Simulation summary

- CuO32Sr16Zr7 [P2/m, No. 10]: r2SCAN0 volume 15 Å³ per atom
- LaNaO16Zr7 [R3, No. 146]: r²SCAN magnetic moment 0.0 μB per atom
- SnWO4 [P213]: HSE theoretical least direct gap 4.98 eV, density 5.56 g/cm³, energy above competing phases -1 meV/atom; vs experiment: optical gap = 2.91 eV (β, powder, microcubes)
- As2CdMgSeSr2 [R3m, No. 160]: r²SCAN magnetic moment 0.0 μB per atom
- NbRuTa2 [Fm-3m, No. 225]: r²SCAN volume 17 Å³ per atom
- AgO13Ta3V2 [R-3c, No. 167]: GGA-PBEsol theoretical band gap 2.0 eV
- Ni2In2O7 [P-1]: r²SCAN bulk modulus 116 GPa
- As4Ga3Rh2 [P-4m2, No. 115]: r2SCAN+rVV10 formation energy -0.3 eV per atom